First-principles data

Compound	Case	Method	Remark	Result
HfO2 (Pca2₁) doped with Si at 6.25% of the cation sublattice	(111) film, in-plane biaxial strain -2%, a single quasi-random Hf30Si2O64 configuration	r2SCAN+rVV10	-	mean Bader net atomic charge on silicon 3.31 e; mean Bader net atomic charge on hafnium 2.72 e; mean Bader net atomic charge on oxygen -1.38 e
Si:Hf0.5Zr0.5O2 in the antipolar Pbca phase, 6.25 cation% Si	polar-phase (111) in-plane lattice, ε∥ = +2%, this phase in its lowest-energy epitaxial orientation, single quasirandom Hf15Zr15Si2O64 supercell	r2SCAN+rVV10	-	mean Bader net atomic charge on silicon 3.27 e; mean Bader net atomic charge on hafnium 2.73 e; mean Bader net atomic charge on zirconium 2.69 e; mean Bader net atomic charge on oxygen -1.37 e
t-phase ZrO2 (space group P42/nmc) with 6.25 cation% Si	polar-phase (001) in-plane lattice, ε∥ = +1%, this phase in its lowest-energy epitaxial orientation, single quasirandom Zr30Si2O64 supercell	r2SCAN+rVV10	the tetragonal cell is distorted, and is tetragonal only on average	mean Bader net atomic charge on silicon 3.31 e; mean Bader net atomic charge on zirconium 2.69 e; mean Bader net atomic charge on oxygen -1.36 e
tetragonal (P42/nmc) HfO2 doped with 12.5 cation% Si clustered on neighboring cation sites	unstrained Hf28Si4O64 supercell	r2SCAN+rVV10	the tetragonal cell is distorted, and is tetragonal only on average	mean Bader net atomic charge on silicon 3.32 e; mean Bader net atomic charge on hafnium 2.74 e; mean Bader net atomic charge on oxygen -1.40 e